First-principles data

Within r2SCAN, ZrO2 + 12.5 at.% Dy (cation basis), orthorhombic Pbca, antipolar, with 3.12% of O sites empty to balance the dopant charge (no applied stress, one SQS realization with cell contents Zr28Dy4O62) (remark: not checked against measurements; a more distorted form of the stress-free polar phase is lower) is found to have an energy relative to the polar Pca21 phase of -14.1 meV per formula unit.